{"compound": "α-cristobalite SiO2(101) slab terminated by 2.4 Me3SiO and 2.4 OH groups per nm² of surface", "system": "O atom (in C5H10O2; bonded to H and C; accepting an H bond from O) of reacted tBuCOOH (turned into C6H13O2 (with CH3 from the slab, on Si)), coverage = 0.61/nm2", "method": "HSE06 ΔSCF on r2SCAN+rVV10 geometries", "remark": "its lab check passed, but had no case like this; one of several forms of this termination; other products may be lower", "BE(O 1s) relative to E_vac of the surface prior to adsorption (single-line experimental calibration) [eV]": 537.94, "XPS chemical shift of O 1s from the substrate component [eV]": 0.71}
{"compound": "hydroxylated monoclinic HfO2(-111) surface (2.3 terminal OH/nm², 2.3 bridging OH/nm²)", "system": "surface O atom (bonded to H and Hf, and to Si of the adsorbate; donating an H bond to Cl; 0.1 Å above the adsorbate-free surface's top heavy atom) beside reacted SiCl4 (split into Cl3Si (on Hf and O) and Cl (on Hf)), coverage = 0.76/nm2", "method": "PBEsol ΔSCF on r2SCAN+rVV10 geometries", "remark": "its lab check passed, but had no case like this; other products may be lower", "BE(O 1s) relative to E_vac of the surface prior to adsorption (single-line experimental calibration) [eV]": 537.78, "XPS chemical shift of O 1s from the substrate component [eV]": 2.44}
{"compound": "a-Al2O3 with OH coverage of 7.2 nm⁻²", "system": "surface O atom (bonded to 3 Al, and to Zr of the adsorbate; 1.8 Å below the adsorbate-free surface's top heavy atom) beside intact adsorbed ZrCl4, coverage = 0.90/nm2", "method": "HSE06 ΔSCF on r2SCAN+rVV10 geometries", "remark": "its lab check passed, but had no case like this; one small patch, and a learned potential made the glass; the surface is metastable, as it has a lower form; a bond of the surface opens", "BE(O 1s) relative to E_vac of the surface prior to adsorption (single-line experimental calibration) [eV]": 535.92, "XPS chemical shift of O 1s from the substrate component [eV]": -0.07}